r2SCAN gives V_O defect in the interface region of a-Al2O3 on a-InGaZn4O7 (5.0 Å into the amorphous InGaZn4O7 from interface 2, at a site bonded to 1 Ga + 3 In + 1 Zn) (remark: one site in one model; one charge is only metastable; the glass itself may hold the carrier; not converged with the cell's size; a lower structure may be missing; the same calculation in HSE06 missed its lab check) a transition level above valence band of amorphous InGaZn4O7 (+2/+1) of 1.46 eV and a transition level above valence band of amorphous InGaZn4O7 (+2/0) of 1.43 eV. HISS gives V_O with added H near the a-HfO2/a-InGaZn4O7 interface (6.7 Å into the amorphous InGaZn4O7 from interface 1) (remark: one site in one model; the glass itself may hold the carrier; the passivant doesn't stay bonded at the defect; includes a wider rearrangement of the stack; its depth differs with its charge; the same calculation in HSE06 missed its lab check) a transition level above valence band of amorphous InGaZn4O7 (+3/+1) of 3.35 eV.